Task: estimate the r2SCAN+rVV10//rev-vdW-DF2 result for the reaction HfBr4* + Si* → HfBr3* + SiBr* on Si-terminated HfSi(210) (axes b < c < a) (remark: this method puts whole depositions too far uphill).
Answer: energy change of the surface reaction, each species adsorbed on its own 0.49 eV

Task: estimate the r2SCAN with a full core hole result for an O atom (neighbours Zn at 1.95 Å (which has 4 O), Zn at 1.95 Å (4 O), Zn at 1.99 Å (3 O), Zn at 2.06 Å (4 O); 2.98 Å from the defect) at an O vacancy (charge 0; the missing O was bonded to 1 Ga and 2 Zn; nearest metals Zn at 1.3 Å, Ga at 1.6 Å, Zn at 1.7 Å, Zn at 3.4 Å and Ga at 3.5 Å) in amorphous Ga-Zn oxide (Ga:Zn = 1:2) (1 eV broadening, energy scale calibrated to ZnO's measured peak) (remark: such values missed their lab check; a learned potential made the glass).
Answer: E_onset (O K-edge, σ = 0.25 Mb) 531.81 eV, intensity-weighted mean energy of the O K-edge absorption (528–548 eV) 538.88 eV, O K-edge XANES peak energy (peak 1 of 3) 534.1 eV, hν at the 2nd of 3 O K-edge absorption maxima 537.3 eV and energy of the 3rd of 3 peaks in the O K-edge XAS spectrum 539.4 eV

Q: What does ωB97M-V//r2SCAN+rVV10 give for the ligand transfer F* + SiF2Cl2 → Cl* + SiF3Cl, which hands Cl to a top Si atom (originally bonded to 3 O and 1 F) on α-cristobalite SiO2(101) with 4.9 F atoms per nm² (periodic surface cell, 1.63 nm² in area) (remark: not checked against measurements)?
A: The adsorption energy of the unreacted molecule (negative = exothermic) is -0.36 eV, the reaction energy at infinite separation of both reactants and products is -0.04 eV, the reaction energy with products still adsorbed, relative to the separated reactants is -0.23 eV and the product desorption energy is 0.19 eV.

Q: What does r2SCAN give for As on the Si site at the (114)[1-10] symmetric tilt grain boundary in C11b WSi2 (replacing Si at the most compressed boundary site, coverage of one solute atom per 0.82 nm²) (remark: not checked against measurements)?
A: The E_seg vs. substitutional solute in bulk WSi2 (E_seg < 0: segregation favored) is 0.08 eV.

Task: estimate the DD-r2SCAN result for the point defect Mg_Hf in polar orthorhombic HfO2 (No. 29) (spin state with total moment 0 μB for defect charge 0 and 1 μB for defect charge -1) (remark: one charge is never the lowest (negative U); from an extrapolated curve; such values missed their lab check).
Answer: ΔE_rel at q = 0, initial geometry q = -1 2.99 eV

Q: What does PBE0-D3(BJ) on r2SCAN+rVV10 geometries give for the reaction Si-O + HF → Si-F + H-O of one molecule with one Si-O bond in Y2Si2O7 in the amorphous state (at one 1.64 Å bond between the attacked Si (bonded to 4 O) and the leaving O (bonded to 1 Si and 2 Y, at 106° and 147° to the bond), selected for its low transition state) (remark: a learned potential made the glass; the molecule splits at another bond first)?
A: The calculated supercell band gap at Γ in the product state is 6.58 eV.

Q: What does optB88-vdW//rev-vdW-DF2 give for the Mo3Si(110) surface reaction MoOCl* → MoO* + Cl* (Si-terminated slab, 14.8 at./nm² of preadsorbed Si) (slab area 1.35 × 10⁻¹⁴ cm² per cell) (remark: this method puts whole depositions too far uphill; an adsorbed state may be short-lived; the surface itself rearranges; the layer rearranges into a higher form than its reference, and a lower one may exist; the layer has a lower arrangement that the search missed)?
A: The energy change of the surface reaction, each species adsorbed on its own is -0.05 eV.

Task: estimate the r2SCAN+rVV10 result for the reaction I* + H* → HI(g) (recombinative desorption) at facing atoms of two dimer rows (Si-I and Si-H) on (001)-(2×1) surface of Si, clean away from the reaction site (slab model with a 2.36 nm² lateral cell) (remark: a state with two lone dangling bonds may have a lower, spin-polarized form).
Answer: zero-point energy correction to the reaction energy to the separated products -0.11 eV

Q: What does HSE06 give for Ag on Hf's site in HfSiO4 (I41/amd) (remark: less sure for a partly filled d or f shell; the host's gap may be too narrow)?
A: The charge-state transition level (-3/-2) referenced to the VBM is 3.91 eV and the charge-state transition level (-3/-2) under the CBM is 3.33 eV.

Task: estimate the rev-vdW-DF2 result for the surface step AlH2(N(CH3)3)* → AlH(N(CH3)3)* + H* on the Al-terminated Ni2Al3(10-11) surface (remark: this method puts whole depositions too far uphill).
Answer: energy change of the surface reaction, each species adsorbed on its own -0.09 eV

Task: estimate the HSE06 result for an In dangling bond (backed by two P and one O) with Si in place of the In near the interface of HfO2 on In-terminated InP(001) (within InP at 1.0 Å from interface 2, formed by HfO2 and the lower InP(001) surface ending in a cation plane) (remark: one site in one model; one charge is only metastable; this method missed its lab check).
Answer: ε(+2/0) − E_VBM, InP 1.65 eV

Task: estimate the r2SCAN+rVV10 result for a t-ZrO2 (101) slab in vacuum (P42/nmc, 6 cation layers) (indices based on a 3.6 × 3.6 × 5.2 Å cell, adsorbate-free, 1 Sn on the Zr sublattice per 45 Å² cell, dopants in the innermost layers) (remark: not checked against measurements).
Answer: mean effective co-ordination number of tin 5.0, avg. bond length (Sn) 2.047 Å, mean Sn Bader charge 2.55 e and mean per-bond change in bond vector at large distances from the dopants 0.05 Å

Q: What does optB88-vdW//rev-vdW-DF2 give for the reaction CH3CH(CH3)OH* → CH3CH(CH3)O* + H* on Rh(111) precovered with 1.9 (Cp) per nm² (1.57 nm² cell) (remark: the same calculation in rev-vdW-DF2 missed its lab check on clean surfaces' barriers; the clean surface's cell may differ in width)?
A: The ΔEa,app (covered − clean), with gas-phase reference states is -0.12 eV.

Q: What does r2SCAN with half a core hole give for an O atom (neighbours In at 2.11 Å (which has 5 O), In at 2.20 Å (6 O), In at 2.24 Å (6 O), In at 2.27 Å (6 O)) in amorphous In-Ga-Zn oxide (In:Ga:Zn = 10:1:1) (defect-free, quenched sample 5, 1 eV broadening, energy scale calibrated to ZnO's measured peak) (remark: not checked against measurements; a learned potential made the glass)?
A: The X-ray absorption cross-section σ at O K-edge peak 1 of 2 is 1.08 Mb and the O K-edge XAS peak cross-section (peak 2 of 2) is 1.02 Mb.

Q: What does binary-encounter-Bethe (BEB) theory on G0W0 levels//ωB97X-D3(BJ) give for gaseous Te(OH)(OEt) (name: ethoxo(hydroxo)tellurium) (remark: not checked against measurements)?
A: The electron-impact TICS at 70 eV is 14.7 Å², the electron-impact TICS at 100 eV is 14.3 Å², the electron-impact TICS at 200 eV is 11.4 Å², the electron-impact TICS at 500 eV is 6.68 Å² and the electron-impact TICS at 1000 eV is 4.05 Å².

Task: estimate the PBEsol ΔSCF on r2SCAN+rVV10 geometries result for a surface O atom (bonded to 2 Al, and to W of the adsorbate; accepting an H bond from O; level with the adsorbate-free surface's top heavy atom) beside the adsorbed product of the step O-WCl4* + H2O → O-WCl3(OH)* + HCl (earlier: WCl5 binds at O-H and loses Cl as HCl) on hydroxylated (0001) surface of α-Al2O3 with a bridging OH density of 15.3 nm⁻² (surface coverage 0.73 nm⁻²) (remark: its lab check passed, but had no case like this; the product may have lower forms).
Answer: O 1s binding energy (referenced to the vacuum level of the adsorbate-free surface, calibrated to one measured line) 534.63 eV and O 1s binding energy shift relative to the substrate peak 0.29 eV

Task: estimate the r2SCAN with half a core hole result for an O atom (neighbours Zn at 1.96 Å (which has 4 O), In at 2.02 Å (5 O), In at 2.08 Å (5 O)) in amorphous InGaZnO_x (In/Ga/Zn molar ratio 4/2/3) (non-defective cell, melt-quench realization 5, spectrum broadened by 1 eV, photon energies calibrated using the experimental ZnO peak) (remark: such values missed their lab check; a learned potential made the glass).
Answer: E_onset (O K-edge, σ = 0.25 Mb) 530.68 eV, intensity-weighted mean energy of the O K-edge absorption (528–548 eV) 538.63 eV, O K-edge XANES peak energy (peak 1 of 3) 532.8 eV, hν at the 2nd of 3 O K-edge absorption maxima 537.3 eV and energy of the 3rd of 3 peaks in the O K-edge XAS spectrum 540.2 eV

Q: What does HSE06 on r2SCAN+rVV10 geometries give for lanthanum and molybdenum co-doped ZrO2, antipolar orthorhombic phase (Pbca), at 12.5% and 6.25% of cation sites, respectively (0 GPa, Zr26La4Mo2O64 quasirandom supercell, single configuration) (remark: not checked against measurements)?
A: The total energy difference with respect to the polar Pca2_1 polymorph is 13.9 meV per formula unit.

Task: estimate the ωB97M-V/SMD//B3LYP-D4 with no outer waters and a literature proton hydration energy result for [WOF(OH)2(H2O)2](aq) + e⁻ ⇌ [WF(OH)4(H2O)]⁻(aq) (remark: this method missed its lab check; the method's mean absolute error on like measurements is 0.49 V).
Answer: standard-state reduction potential referenced to SHE -1.15 V

Q: What does optB86b-vdW on r2SCAN geometries give for vacancy-mediated migration of Al in vanadium nitride VN (No. 187) (begun from Al on an N site and an N vacancy, lowest pair configuration with Al relocated to an V site) (remark: not checked against measurements; a structure wasn't relaxed in its final electronic state; the host rearranges differently round the pair and the lone vacancy)?
A: The Eb(solute–vacancy), with Eb > 0 for attraction is 0.77 eV.

Q: What does HSE06 on r2SCAN geometries give for a Ga atom (bonded to 5 O; 3.52 Å from the defect) at an O vacancy holding one H (charge -1; as H on metal; the missing O was bonded to 1 In and 2 Ga; nearest metals Ga at 1.7 Å, In at 1.8 Å, Ga at 2.2 Å, Ga at 3.2 Å and Ga at 3.3 Å) in amorphous In-Ga-O with In:Ga = 1:5 (remark: such values missed their lab check; a learned potential made the glass; metals trap two of the electrons, and in HSE06 such forms are almost never as stable as charge +1)?
A: The gallium-71 quadrupolar coupling C_Q is 18.0 MHz.

Q: What does RPBE + harmonic transition-state theory on rescaled rev-vdW-DF2 geometries and vibrations give for F diffusion into the Mo(111) surface (initial state: most stable subsurface site down to 2.15 Å, final state: most stable site 2.15–4.3 Å deep, moving atom: the most weakly adsorbed of 5 F per cell (9.7 nm⁻²), others remain adsorbed) (remark: not checked against measurements; metastable, as a structure with another adatom moved lies lower)?
A: The rate constant at 200 °C expressed as log₁₀(k/s⁻¹) is 9.0, the rate constant at 300 °C expressed as log₁₀(k/s⁻¹) is 9.7 and the rate constant at 400 °C expressed as log₁₀(k/s⁻¹) is 10.2.

Q: What does harmonic transition-state theory on r2SCAN+rVV10//rev-vdW-DF2 give for CHCHCH* → CHCHC* + H* on Al/Cu-terminated θ-CuAl2(101) (remark: the same calculation in rev-vdW-DF2 missed its lab check on barriers; the surface itself rearranges)?
A: The log10 kf(200 °C) in s⁻¹ is 2.4, the log10 kf(300 °C) in s⁻¹ is 4.3, the log10 kf(400 °C) in s⁻¹ is 5.7 and the log10 of the reverse rate coefficient in s⁻¹ per surface site at 300 °C, for unit coverages of the reacting species is 3.8.

Q: What does HSE06-D3(BJ)//r2SCAN+rVV10 give for the reaction Y* + 2 Zn(CH3)2(g) → [2 Zn in Y's place, with 1 CH3 adsorbed]* + Y(CH3)3(g) at a top Y atom (originally bonded to 5 O) on bare (111) facet of bixbyite-structured Y2O3 (periodic surface cell, 1.94 nm² in area) (remark: not checked against measurements)?
A: The reaction energy for the conversion step is 4.73 eV.